Formula, System, Method, Remark, Result
shorted MIM capacitor with a wurtzite Al0.67Sc0.33N(0001) dielectric and Pt(111) electrodes, "8 cation planes thick, ordered alloy with zigzag chains of the rarer cation, fcc Pt strained to fit the film, single domain, with 1/3 O added for each outermost cation at its top interface, polarized toward the top interface, at the interface that the polarization points away from", r²SCAN+rVV10, not checked against measurements; an interface reacted, distance along the interface normal from the film's last cations to the 1st electrode layer 2.56 Å; Δz_buckling (first electrode layer) 0.42 Å; Bader charge per unit area of the electrode half nearer the interface 0.44 e/nm²; average net Bader charge of the outermost N in the film -1.84 e; maximum N–cation rumpling at the film's termination (positive for N outward) 0.48 Å
polar Pca2_1 Hf0.5Zr0.5O2(001) slab between the Ti faces of two TiN(111) electrodes shorted together, "8 cation planes thick, ordered alloy, rock-salt TiN strained to fit the film, abrupt single-domain model, polarization counted from cubic fluorite, with La in place of all the outermost cations and 1/2 O removed for each outermost cation at its top interface, polarized toward the top interface, at the interface that the polarization points away from", r²SCAN+rVV10, not checked against measurements, distance along the interface normal from the film's last cations to the 1st electrode layer 2.78 Å; Δz_buckling (first electrode layer) 0.16 Å; Bader charge per unit area of the electrode half nearer the interface 6.13 e/nm²; average net Bader charge of the outermost O in the film -1.40 e; maximum O–cation rumpling at the film's termination (positive for O outward) 1.67 Å